Simulation summary

PBE0-D3(BJ) on r2SCAN+rVV10 geometries run on amorphous HfO2, one He atom, at one cell's bottleneck, in a ring of 4 Hf and 4 O atoms, centred 1.89 Å from the nearest atom of the undisturbed glass, closest contact He to O 2.09 Å (remark: not checked against measurements; a learned potential made the glass; the top is approximate, as no saddle converged) finished: ETS − E_gas for permeation (TS: highest point of the easiest path through the glass, gas: free-gas reference state) = 1.43 eV, energy barrier for diffusion along the easiest path through the glass (highest point minus lowest-energy site) = 1.36 eV
HSE06 (partly with r2SCAN force constants) + T-matrix and Boltzmann transport run on beta-Ga2O3, substitutional Cr impurity at the Ga site (Cr_Ga), octahedral Ga site, neutral, 3 unpaired electrons, averaged over directions (remark: the same calculation in r2SCAN missed its lab check; leaves out scattering by the defect's spin or reorientation) finished: n_defect for a 10% reduction in κL at room temperature = 5.4e+20 per cm³